Simulation summary

Task: estimate the DFT-PBEsol result for TlNiAlF6 in P312.
Answer: shear modulus (Hill average) 17.33 GPa, Young's modulus (Hill average) 46.24 GPa, elastic constant C11 89.71 GPa, elastic constant C12 44.75 GPa, elastic constant C13 28.37 GPa and elastic constant C33 55.35 GPa

Task: estimate the BEEF-vdW result for Ta2GeSeTe in P3m1, #156.
Answer: density of states within about 0.2 eV of the Fermi level 0.349 states/eV per atom

Task: estimate the rev-vdW-DF2 result for Ti4SnS6Se4 in P3m1, #156 (pressure: 0.5 GPa).
Answer: theoretical band gap 0.00 eV

Task: estimate the DFT-r2SCAN result for Ta4Re in I4/m, #87 (pressure: 10 GPa).
Answer: change in volume -3.886 %

Q: What does DFT-r2SCAN give for Ag2Te2O7 in Imma (+1.5% biaxial strain in the (001) plane, other dimensions held) (remark: doubtful: the average over energy may be far from the value at the Fermi level itself, and can even change the other way)?
A: The density of states within about 0.4 eV of the Fermi level is 0.314 states/eV per atom.

Q: What does MS-B86bl give for Bi3Se4 in R-3m, #166 (pressure: 2 GPa)?
A: The theoretical band gap is 0.00 eV.

Task: estimate the LAK result for SnGe2Si3N8 in Cc, #9.
Answer: theoretical smallest direct gap 3.695 eV

Task: estimate the HSE06+D3 result for CO2 in Pbcn.
Answer: energy relative to the Pa-3 structure 10.97 meV/atom